Computed values

We ran HSE on ZnSnPSb (I212121, #24) and found that its theoretical largest energy gap near the Fermi level is 0.505 eV and its theoretical E_gap (HOMO-LUMO) is 0.505 eV.